DFT-PBEsol predicts that Al8Si in I4/mmm has a lowest optical phonon frequency at Γ (imaginary shown as negative) of 126.2 1/cm. PET-OMAD-S (machine-learned potential) predicts that Ta3V2C5 in I4/mmm has a lowest optical phonon frequency at Γ (imaginary shown as negative) of 80.22 1/cm. PET-OMAD-S (machine-learned potential) gives ordered CaZnSi0.5Ge0.5 in P-6m2 a lowest optical phonon frequency at Γ (imaginary shown as negative) of 58.80 1/cm. DFT-PBEsol gives LaBrI2 in P2_1/m a lowest optical phonon frequency at Γ (imaginary shown as negative) of 58.49 1/cm. DFT-PBEsol gives Ba2Ta2O7 in C2/m a lowest optical phonon frequency at Γ (imaginary shown as negative) of 57.52 1/cm. PET-OMat-S (machine-learned potential) predicts that Au6CuIn2 in P4_2/mnm has a lowest optical phonon frequency at Γ (imaginary shown as negative) of 31.90 1/cm. DFT-PBEsol gives CoIn6Bi2 in P-62m a lowest optical phonon frequency at Γ (imaginary shown as negative) of 35.68 1/cm. r2SCAN+D3(BJ) predicts that Hf2Sn3Se10 in C2/m has a lowest optical phonon frequency at Γ (imaginary shown as negative) of 22.29 1/cm. DFT-PBEsol predicts that Mg2Ag3In in P-3m1 has a lowest optical phonon frequency at Γ (imaginary shown as negative) of 61.61 1/cm. MEAM (force field) gives Fe2Co3Ni4 in C2/m (remark: doubtful: it relaxed to a cell whose proportions differ from the given one's by over 8%) a lowest optical phonon frequency at Γ (imaginary shown as negative) of 169.7 1/cm. DFT-PBEsol predicts that LaY3In2 in Pmc21 has a lowest optical phonon frequency at Γ (imaginary shown as negative) of -54.61 1/cm. EAM (force field) gives Ag5Al2 in R-3m a lowest optical phonon frequency at Γ (imaginary shown as negative) of 33.10 1/cm. DFT-PBEsol gives CaMnF6 in C2/m a lowest optical phonon frequency at Γ (imaginary shown as negative) of -27.31 1/cm. PET-MAD-S 1.6 (machine-learned potential) predicts that SrPtPoO6 in P312 has a lowest optical phonon frequency at Γ (imaginary shown as negative) of 101.3 1/cm. DFT-PBEsol predicts that TiNb2Ga4 in I4/mmm has a lowest optical phonon frequency at Γ (imaginary shown as negative) of 67.51 1/cm. DFT-PBEsol predicts that Y6MnAs2 in P-62m has a lowest optical phonon frequency at Γ (imaginary shown as negative) of 70.80 1/cm. DFT-PBEsol predicts that MgSc2Pt2 in P4/mbm has a lowest optical phonon frequency at Γ (imaginary shown as negative) of 47.46 1/cm. PET-OMat-S (machine-learned potential) predicts that Co5Pd in P-3m1 has a lowest optical phonon frequency at Γ (imaginary shown as negative) of 66.27 1/cm. PET-OMat-S (machine-learned potential) gives Fe5CoNi4 in P4/mmm a lowest optical phonon frequency at Γ (imaginary shown as negative) of 63.64 1/cm. DFT-PBEsol gives ZnAlNO in Pca2_1 a lowest optical phonon frequency at Γ (imaginary shown as negative) of 120.9 1/cm. DFT-PBEsol gives Ti4VGa3 in I4/mcm a lowest optical phonon frequency at Γ (imaginary shown as negative) of 88.91 1/cm. DFT-PBEsol gives Ba2AgSbO6 in I4/m a lowest optical phonon frequency at Γ (imaginary shown as negative) of 95.45 1/cm. SevenNet-0 (machine-learned potential) gives TiCoAl in Cmcm a lowest optical phonon frequency at Γ (imaginary shown as negative) of 124.3 1/cm. SevenNet-l3i5 (machine-learned potential) gives RbMgIrCl6 in P312 a lowest optical phonon frequency at Γ (imaginary shown as negative) of 55.39 1/cm. DFT-PBEsol predicts that MnFe2Ni3 in P4/nmm has a lowest optical phonon frequency at Γ (imaginary shown as negative) of 117.2 1/cm. DFT-PBEsol predicts that V5MoMn4 in P4/mmm has a lowest optical phonon frequency at Γ (imaginary shown as negative) of 66.02 1/cm. PET-OMat-S (machine-learned potential) gives PbSn2SSe2 in I4/mmm a lowest optical phonon frequency at Γ (imaginary shown as negative) of -46.25 1/cm. PET-OMAD-S (machine-learned potential) predicts that BaSrIrGa in R3m has a lowest optical phonon frequency at Γ (imaginary shown as negative) of 58.52 1/cm. DFT-PBEsol gives HfZn8 in I4/mmm a lowest optical phonon frequency at Γ (imaginary shown as negative) of 73.60 1/cm. DFT-PBEsol gives LaIn6 in P4/nbm a lowest optical phonon frequency at Γ (imaginary shown as negative) of 20.92 1/cm. PET-OMat-S (machine-learned potential) gives TiNiCuAl in F-43m a lowest optical phonon frequency at Γ (imaginary shown as negative) of 128.5 1/cm. MACE-MPA-0 (machine-learned potential) predicts that NbCu2Zn3 in P4/mmm (remark: doubtful: it relaxed to a cell whose proportions differ from the given one's by over 8%) has a lowest optical phonon frequency at Γ (imaginary shown as negative) of 95.46 1/cm.